TiScN2 (space group R-3m) by r2SCAN => resistivity at 300 K 15.3 μΩ cm
TaTl3O4 (space group Imm2) by r2SCAN => electronic permittivity by r2SCAN 4.86
HgZnSe4C4N4 (space group I-4) by r2SCAN => electronic permittivity 3.62, lowest optical vibration at Γ 37 cm⁻¹, highest vibration at Γ, with the longitudinal shift 2209 cm⁻¹
Mo3Rb2As3 (space group P-6m2) by r²SCAN+rVV10 => density 5.47 g/cm³, energy above competing phases -13 meV/atom, cohesive energy 4.02 eV/atom, states at Fermi level 0.34 per eV per atom
ReAuO4 (space group Cmcm) by r2SCAN => formation energy -1.20 eV per atom
PN2H (space group R3) by r²SCAN+rVV10 => volume 10.0 Å³ per atom
NbTaBaO6 (space group P-1) by r2SCAN (remark: without LO-TO splitting) => highest zone-center phonon frequency 834 cm⁻¹
V2O5 (space group Pna2_1) by r2SCAN => largest longitudinal piezoelectric stress coefficient 1.61 C/m², largest longitudinal piezoelectric strain coefficient 24.3 pC/N, largest longitudinal piezoelectric voltage coefficient 91.9 mV m/N, largest piezoelectric shear coefficient 46.6 pC/N, hydrostatic piezoelectric coefficient 20.0 pC/N, largest coupling of a longitudinal thickness vibration 12.9 %
ZnC2H6 (space group Pnnm) by HSE06 => calculated least direct gap 5.79 eV
Be3Cu (space group I4/mmm) by r2SCAN => density 4.28 g/cm³, cohesive energy 3.88 eV/atom, states at Fermi level 0.156 per eV per atom
CrCaN2 (space group I-42d) by r2SCAN => net magnetic moment 0.50 μB per atom
rock-salt YP (space group Fm-3m) by r2SCAN => resistivity at 300 K of a square wire 8 nm wide in r2SCAN 132.0 μΩ cm